NaGaO2 (Pna21) | DFT (r2SCAN) | calculated E_gap 3.56 eV
LaNiIn (P31m), point defect Pd_{Ni} (6-fold site), sublattice concentration 1/9 | DFT (r2SCAN) | lattice parameter a 7.615 angstrom | c 4.048 angstrom | ⟨dNN⟩ (dopant site, 6-fold coordination) 2.795 angstrom | change in average atomic volume 1.041 %
Ti₂VMo₂ (R3̄m), point defect Nb_{Ti}, sublattice concentration 1/14 | optPBE-vdW (remark: doubtful: it includes the strain energy of another functional's geometry) | substitutional energy 0.04 eV
(111)-oriented PuRh₃ surface (Pm3̄m), t_film = 9.1 Å | DFT (LDA) | work function φ 4.35 eV
PtCu2Al (I-4m2), neutral Cu-on-Al antisite, 32-atom cell, from the pure elements | hybrid DFT (HSE06) (remark: doubtful: it includes the strain energy of another functional's geometry) | formation enthalpy 1.19 eV
MnAl2Ge (Cmcm), (001) surface, 3.9 Å film | PBEsol+SOC | average DOS within approximately ±0.2 eV of the Fermi level 0.518 states/eV per atom | maximum local spin moment 0.464 Bohr magnetons | max. abs. orbital moment on a single atom 0.004 Bohr magnetons
Cu3BiS4 (Pmn21), (110) surface, 9.9 Å film | DFT-PBEsol | surface energy γ 0.34 J m⁻²
Ti₂V₃Si₄ (P2₁/c) | DFT-PBEsol | cell volume per atom 13.5 A^3/atom